r2SCAN predicts that 119Sn Mössbauer spectroscopy of Zr3NbSn2C2 [P3m1] has an average Mössbauer isomer shift (IS) referenced to CaSnO3 or SnO2 of 2.03 mm/s.

r2SCAN gives apatite-type Eu5(PO4)3Cl an enthalpy of formation of -3.09 eV atom⁻¹.

r2SCAN gives Mg5In [P-62m] an unscreened Drude plasma frequency ħω_p of 7.06 eV, a smallest eigenvalue of the unscreened plasma frequency tensor of 6.85 eV, an energy of the lowest plasmon mode of 11.18 eV, a plasmonic FOM (−Re ε/Im ε) at 633 nm of 2.6, an absorptance averaged over the solar spectrum in the opaque limit of 12 % and a daylight transmittance of a 10 nm film of 20 %.

r²SCAN+rVV10 shifted to the HSE06 gap gives GdI3 [C2/m] a direct-transition absorption onset at α = 1 × 10⁴ cm⁻¹ of 3.63 eV, a calculated absorption threshold measured from the band-gap energy of 0.13 eV, a direct-transition absorption onset at α = 10 × 10⁴ cm⁻¹ of 4.44 eV, a coefficient of direct absorption for 589 nm light of 0.00 per μm and an ideal PCE at 0.5 μm absorber thickness (direct transitions only) of 0.8 %.

r2SCAN predicts that KOs(PO4)2 [R-3] has an effective hole mass parallel to the ab plane of 4.2 m_e.

r2SCAN predicts that MgZr3C [Cmcm] has an enthalpy of formation of -0.39 eV atom⁻¹.

r²SCAN+rVV10 gives Na4Ac3NpS8 [R-3m] a formation energy relative to the convex hull of 14 meV atom⁻¹, a crystal binding energy relative to isolated atoms of 4.89 eV atom⁻¹, a density of 5.03 g/cm^3 and a formation energy with SOC of -2.020 eV atom⁻¹.

r2SCAN gives ordered Mg0.5Cd0.5GeP2 [I-4] a principal EFG component Vzz at the Mg site of 1.06 ×10²¹ V/m², a Mg-site field-gradient asymmetry parameter of 0.00, an unsigned quadrupole coupling constant (QCC) of Mg of 5.12 MHz, a highest zero-field quadrupole resonance frequency of the Mg nuclei of 1.54 MHz, a principal EFG component Vzz at the Cd site of 4.96 ×10²¹ V/m² and a Cd-site field-gradient asymmetry parameter of 0.00.

r²SCAN+rVV10 predicts that Sr3GeS4 [Pmm2] has an elastic constant C44 of 17.6 GPa, an elastic constant C55 of 49.1 GPa and an elastic constant C66 of 22.8 GPa.

r2SCAN gives Cu2HgSiTeS3 [Cm] an n-type DOS effective mass of 0.21 m_e, an electron effective density of states (Nc) at room temperature of 2.4e+18 cm⁻³, an energy distance from the lowest conduction band to the next of 1.43 eV, a hole mass of 0.83 m_e, a m*_DOS,h of 2.3 m_e and a valence band effective density of states Nv at room temperature of 9e+19 cm⁻³.

r2SCAN gives SrPd2SnSi [P4/nmm] a reflectivity (450 nm) of 49 %, a reflectivity (550 nm) of 67 %, a reflectivity (633 nm) of 72 % and a reflectivity (650 nm) of 72 %.

r²SCAN+rVV10 gives NaBiTe2 [R-3m] a mean net atomic charge of Na from Bader analysis of 0.85 e, a mean net atomic charge of Bi from Bader analysis of 0.89 e and a mean net atomic charge of Te from Bader analysis of -0.87 e.

r2SCAN gives CrMn4Co10Si5 [R-3m] an enthalpy of formation of -0.46 eV atom⁻¹.

r²SCAN+rVV10 predicts that BaLaI4 [C2/c] has a D(EF) with spin-orbit interaction of 0.015 per eV per atom.

r2SCAN predicts that Na2Cu(CO3)(PO4) [P2_1/m] has a mean net atomic charge of Na from Bader analysis of 0.90 e, a mean net atomic charge of Cu from Bader analysis of 1.47 e, a mean net atomic charge of C from Bader analysis of 2.41 e, a mean net atomic charge of P from Bader analysis of 3.87 e and a mean net atomic charge of O from Bader analysis of -1.36 e.

r2SCAN gives Ta5Zn [Cmmm] an enthalpy of formation of 0.03 eV atom⁻¹.

r²SCAN+U gives NaYMnWO6 [P2_1] a principal EFG component Vzz at the Na site of -0.71 ×10²¹ V/m², a Na-site field-gradient asymmetry parameter of 0.88, an unsigned quadrupole coupling constant (QCC) of Na of 1.77 MHz, a highest zero-field quadrupole resonance frequency of the Na nuclei of 0.995 MHz, a principal EFG component Vzz at the Y site of -5.63 ×10²¹ V/m² and an Y-site field-gradient asymmetry parameter of 0.43.

r2SCAN predicts that Hf2CrAl3 [P6_3/mmc] has an ε2^inter(3 eV) of 17 and an ε2^inter(5 eV) of 7.7.

r²SCAN+U+rVV10 predicts that TiCl3 [P-1] has a hole effective mass at 19° from [10−1] of 6.2 m_e, a hole mass mh at 19° off the b-axis of 10 m_e and a hole effective mass at 18° from [101] of 28 m_e.

r2SCAN predicts that Co2NiPt [P4/mmm] has a μ_0M_s of 1.24 T and a P(EF) of -56 %.

r2SCAN gives RhPd2In3 [P4/mmm] a plasma energy ħω_p of 6.06 eV, a root mean square (RMS) electron velocity on the Fermi surface of 7.85 ×10⁵ m/s, a ρ0 × λ of 11.6 ×10⁻¹⁶ Ω m², a lowest free-carrier plasma energy of 5.88 eV, an ωp,max of 6.14 eV and a resistivity–mean free path product along the best axis of 10.9 ×10⁻¹⁶ Ω m².

r2SCAN predicts that LaFeBC [P4/nmm] (remark: metallic, and in good metals electrons carry most of the heat) has a bulk/shear modulus ratio of 1.90, a longitudinal speed of sound of 5.68 km/s, a shear wave velocity of 3.16 km/s, a mean sound velocity vm of 3.51 km/s, a θD of 428 K and a minimum lattice contribution to the thermal conductivity of 1.1 W/(m K).

r2SCAN predicts that ZrPd7 [Fm-3m] has a principal EFG component Vzz at the Zr site of 0.00 ×10²¹ V/m².

r2SCAN gives SrPa2N4 [Cmcm] a calculated direct band gap of 1.14 eV and a calculated E_gap with SO coupling of 0.97 eV.

r2SCAN predicts that Pd5Pt6Al [Cmmm] has a bulk resistivity times mean free path along the axis where the product is largest of 9.32 ×10⁻¹⁶ Ω m² and a transport spin polarisation of 3 %.

r2SCAN predicts that Zr4Ta2Ge3C3 [C2/c] has a Zr 4d PDOS at EF (states/eV/Zr atom) of 0.53, a Ta 5d PDOS at EF (states/eV/Ta atom) of 0.59, a Ge 4s PDOS at EF (states/eV/Ge atom) of 0.030, a Ge 4p PDOS at EF (states/eV/Ge atom) of 0.29 and a C 2p PDOS at EF (states/eV/C atom) of 0.074.

r2SCAN gives HfCo8Zn3 [P3m1] a N(EF) of 0.83 per eV per atom.

r²SCAN+rVV10 gives Rb2PtBr3Cl [Amm2] an electron effective mass m* of 0.79 m_e.

r2SCAN gives Cu3CdTi4O12 [Im-3] a bulk/shear modulus ratio of 2.08, a longitudinal speed of sound of 8.20 km/s, a shear wave velocity of 4.44 km/s, a mean sound velocity vm of 4.95 km/s, a θD of 683 K and a minimum lattice contribution to the thermal conductivity of 2.0 W/(m K).

r2SCAN gives Sc4AgAuGa2 [R-3m] an ε2^inter(0.5 eV) of 60, an ε2^inter(0.75 eV) of 19, an ε2^inter(1 eV) of 18, an ε2^inter(1.25 eV) of 17, an ε2^inter(1.5 eV) of 15 and an ε2^inter(2 eV) of 14.

r2SCAN gives Sc3MnZn2 [P4/mmm] an enthalpy of formation of -0.28 eV atom⁻¹.

r2SCAN gives Sc4MnPt5 [P4/mmm] an ε2^inter(3 eV) of 4.1 and an ε2^inter(5 eV) of 17.